Calculated properties

NiCuAl2 (space group P4/mmm), (110) surface, 4.1 Å film | LDA | vacuum work function: 4.76 eV
FeMnTe2(11-20) (space group P-3m1), 6.2 Å film | PBE | vacuum work function: 4.45 eV
frohbergite (FeTe2), (001) facet, 3.9 Å film | r²SCAN (remark: doubtful) | vacuum work function: 4.80 eV
Ti4ZrHfN6(100) (space group C2/m), 4.6 Å film | r²SCAN | vacuum work function: 3.34 eV
Ni3In2Bi2 (space group C2/m), (010) surface, 10.4 Å film | PBE | vacuum work function: 4.20 eV
Co3Nb(0001) (space group P63/mmc), 4.1 Å film | rSCAN | vacuum work function: 4.79 eV
Al2Ti, slab model of the (010) surface, about 12 Å thick, with Ir for the outermost Al | PBEsol | vacuum work function: 4.21 eV
TaNbAsP (space group Imm2), (010) surface, 10.2 Å film | r2SCAN+SOC | vacuum work function: 4.69 eV
Ni2YB2C(100) (space group I4/mmm), 5.3 Å film | RPBE | vacuum work function: 3.60 eV
ZrSnSeS3, sheet | PBE | vacuum work function: 5.94 eV
B2 ScAg (space group Pm-3m), (110) surface, 12.2 Å film | PBE | vacuum work function: 3.60 eV
K, slab model of the (0001) surface, about 8 Å thick | PBE | vacuum work function: 2.46 eV